compound  system  functional  remark  result
reaction Al(iPr-amd)Cl2* → Al(iPr-amd)Cl* + Cl* on Al/Ni-terminated NiAl(110)  iPr-amd: N,N'-diisopropylacetamidinate  harmonic transition-state theory on r2SCAN+rVV10//rev-vdW-DF2  the same calculation in rev-vdW-DF2 missed its lab check on barriers  log10 of the rate constant of the forward reaction in s⁻¹ at 200 °C 12.3; log10 of the rate constant of the forward reaction in s⁻¹ at 300 °C 12.4; log10 of the rate constant of the forward reaction in s⁻¹ at 400 °C 12.5; log10 of the site-normalized backward rate constant in s⁻¹ at unit coverages, 300 °C 9.1; base-10 logarithm of the reactive sticking coefficient at 300 °C 0.0
the reaction N2H4* + Cl* → NH2NH* + HCl* on Mo(110) precovered with 5.3 Cl per nm²  1.12 nm² cell  harmonic transition-state theory on optB88-vdW//rev-vdW-DF2  the same calculation in rev-vdW-DF2 missed its lab check on clean surfaces' barriers; the layer rearranges into a higher form than its reference, and a lower one may exist  log10 of the site-normalized forward rate constant in s⁻¹ at unit coverages, 200 °C 1.1; log10 of the site-normalized forward rate constant in s⁻¹ at unit coverages, 300 °C 3.3; log10 of the site-normalized forward rate constant in s⁻¹ at unit coverages, 400 °C 4.9
splitting of surface-bound SiHF into surface-bound SiF and one hydrogen adatom on the silicon/titanium-terminated (131) face of C54 TiSi2 (a-axis shortest, c-axis longest)  -  harmonic transition-state theory on r2SCAN+rVV10//rev-vdW-DF2  the same calculation in rev-vdW-DF2 missed its lab check on barriers  log10 of the rate constant of the forward reaction in s⁻¹ at 200 °C 9.0; log10 of the rate constant of the forward reaction in s⁻¹ at 300 °C 9.8; log10 of the rate constant of the forward reaction in s⁻¹ at 400 °C 10.3; log10 of the site-normalized backward rate constant in s⁻¹ at unit coverages, 300 °C 11.2
O-transfer step from adsorbed CFO to the Ru(0001) surface, CFO* → CF* + O*  -  harmonic transition-state theory on optB88-vdW//rev-vdW-DF2  the same calculation in rev-vdW-DF2 missed its lab check on barriers  log10 of the rate constant of the forward reaction in s⁻¹ at 200 °C 0.5; log10 of the rate constant of the forward reaction in s⁻¹ at 300 °C 2.6; log10 of the rate constant of the forward reaction in s⁻¹ at 400 °C 4.1; log10 of the site-normalized backward rate constant in s⁻¹ at unit coverages, 300 °C -5.1
O-transfer step from adsorbed CCHCH(C)O to the Ir(211) surface, CCHCH(C)O* → CCHCHC* + O*  -  harmonic transition-state theory on optB88-vdW//rev-vdW-DF2  the same calculation in rev-vdW-DF2 missed its lab check on barriers  log10 of the rate constant of the forward reaction in s⁻¹ at 200 °C 9.5; log10 of the rate constant of the forward reaction in s⁻¹ at 300 °C 10.2; log10 of the rate constant of the forward reaction in s⁻¹ at 400 °C 10.7; log10 of the site-normalized backward rate constant in s⁻¹ at unit coverages, 300 °C -0.3
loss of one F atom from adsorbed RhF3 to the Al/Rh-terminated RhAl(110) surface, leaving RhF2* and F*  -  harmonic transition-state theory on optB88-vdW//rev-vdW-DF2  the same calculation in rev-vdW-DF2 missed its lab check on barriers  log10 of the rate constant of the forward reaction in s⁻¹ at 200 °C 8.2; log10 of the rate constant of the forward reaction in s⁻¹ at 300 °C 9.0; log10 of the rate constant of the forward reaction in s⁻¹ at 400 °C 9.5; log10 of the site-normalized backward rate constant in s⁻¹ at unit coverages, 300 °C -0.4
elementary step *N2H4 → 2 *NH2 on Rh(111) in the presence of 4.0 preadsorbed NH species per nm²  periodic surface cell of 1.01 square nanometres  harmonic transition-state theory on RPBE//rev-vdW-DF2  -  log10 of the rate constant of the forward reaction in s⁻¹ at 200 °C 6.3; log10 of the rate constant of the forward reaction in s⁻¹ at 300 °C 7.3; log10 of the rate constant of the forward reaction in s⁻¹ at 400 °C 8.1; log10 of the site-normalized backward rate constant in s⁻¹ at unit coverages, 300 °C 0.1
reaction Ta((CH3)3CN)(NH)* → Ta((CH3)3CNH)N* on N-terminated ε-TaN(10-11)  -  harmonic transition-state theory on rev-vdW-DF2  this method missed its lab check on barriers  log10 of the rate constant of the forward reaction in s⁻¹ at 200 °C -6.0; log10 of the rate constant of the forward reaction in s⁻¹ at 300 °C -2.6; log10 of the rate constant of the forward reaction in s⁻¹ at 400 °C -0.2; log10(k_−1/s⁻¹), reverse step, T = 300 °C -1.7